Computed values

| compound | space group | case | functional | remark | result |
|---|---|---|---|---|---|
| Sn2Nb | I4/mcm | - | r2SCAN+rVV10 | - | density of states within about 0.4 eV of the Fermi level 0.550 states/eV per atom |
| TaMgCaN3 | P21/m | - | HSE06 | - | volume 11.9 Å³/atom |
| Mo4Al3 | I4/mmm | - | HSE06 | - | density of states within about 0.4 eV of the Fermi level 0.385 states/eV per atom |
| InGa5Sb3Bi2As | Pmm2 | - | r2SCAN | - | mean distance from Bi to its 4 nearest neighbours 2.733 Å |
| ScYAs(100) surface | P4/nmm | 10.2 Å thin film | HSE06 | - | density of states within about 0.2 eV of the Fermi level 0.714 states/eV per atom |
| Sc2PBi | R-3m | - | r2SCAN+SOC | - | volume 22.5 Å³/atom |
| Ta3Ni2 | I4/mmm | (110) surface, 4.5 Å film | PBEsol | - | surface energy 2.54 J/m2 |
| BiSc5Te4 | Immm | - | PBEsol | - | density of states within about 0.2 eV of the Fermi level 0.645 states/eV per atom |
| Ir8Nb | I4/mmm | - | TM | - | calculated band gap 0.00 eV |
| CrFrN2 | Fd-3m | Ta incorporated on the Cr sublattice (TaCr), 1-in-8 replacement | rMS-RPBEl | - | density of states within about 0.4 eV of the Fermi level 0.401 states/eV per atom |
| Bi4Sb2SeTe8 | - | 2D sheet | HSE06 | - | calculated widest gap near the Fermi level 1.128 eV; calculated gap between filled and empty levels 1.128 eV |
| AlGa3Ag | P63mc | - | TM | doubtful | density of states within about 0.4 eV of the Fermi level 0.334 states/eV per atom |
| LiSnBr3 | Cmc21 | sheet, 1 layer | HSE06 | - | calculated smallest direct gap 3.810 eV |
| PdPt2Se6 | P-31m | 2D sheet, layer count 1 | MS0 | - | electron affinity 4.43 eV |
| Ru3ZrBa4O12 | R-3m | - | r2SCAN | - | lattice constant a 5.813 Å; lattice constant c 28.79 Å; density 6.715 g/cm³; mean distance to the nearest neighbour 2.171 Å; mean distance from Ru to its 6 nearest neighbours 1.999 Å |
| Pb5SSe2Te2 | C2/m | - | PBEsol | doubtful: it relaxed to a cell whose proportions differ from the given one's by over 8% | volume 29.7 Å³/atom |
| VTi3C3(001) surface | Cmcm | 10.8 Å thin film | LDA | - | work function 4.37 eV |
| Gd2O3 (gadolinium oxide) | Ia-3 | H incorporated on the O sublattice (HO), 1-in-24 replacement | PBEsol | - | lattice constant a 10.73 Å; mean distance from the doped site to its 4 nearest neighbours 2.392 Å; change in volume per atom 0.318 % |
| BaCuCoF6 | C2 | - | PET-OMat-S (machine-learned potential) | - | bulk modulus 53 GPa |
| CsCl-type CuGd(110) surface | - | 9.7 Å thin film | PBEsol+SOC | - | density of states within about 0.2 eV of the Fermi level 1.332 states/eV per atom; largest spin moment on one atom 6.784 μB; largest orbital moment on one atom, in size 0.158 μB |
| A15 AlV3 | - | Re incorporated on the Al sublattice (Re_Al), 25% Re doping | r2SCAN | - | lattice constant a 4.775 Å; mean distance from the doped site to its 12 nearest neighbours 2.670 Å; change in volume per atom -0.466 % |
| Zr2Fe2CSi2 | C2/m | - | PBEsol | - | shortest distance between two atoms 1.752 Å |
| α-tungsten diphosphide | - | - | SCAN+rVV10 | doubtful: it includes the strain energy of another functional's geometry | formation energy -0.34 eV/atom |
| PdPtSi | Pm | As incorporated on the Si sublattice (AsSi) (site 3 of 3), 1-in-12 replacement | PBEsol | - | density of states within about 0.4 eV of the Fermi level 0.179 states/eV per atom |